With rev-vdW-DF2//r2SCAN+rVV10, we obtain for SiH<sub>2</sub>I<sub>2</sub> on a clean silicon (100) surface, p(2×2) reconstruction with asymmetric (buckled) dimers (coverage 0.85 per nm², reacted: split into SiH2I (on Si) and I (on Si), 1 I-Si bond opened) (remark: the same calculation in r2SCAN+rVV10 missed its lab check; other products may be lower) a reactive adsorption energy from the gas (negative if exothermic) of -2.83 eV.
Calculations on acetylacetone (enol) adsorbed on α-cristobalite SiO2(101) with 2.4 OSiMe3 and 2.4 OH per nm² (coverage 0.61 per nm², reacted: C6H11O2 (with CH3 from the surface, on Si), 1 O-H bond opened and 1 O-H bond formed) with HSE06-D3//r2SCAN+rVV10 (remark: not checked against measurements; one of several forms of this termination; other products may be lower) yield a reactive adsorption energy from the gas (negative if exothermic) of -1.36 eV.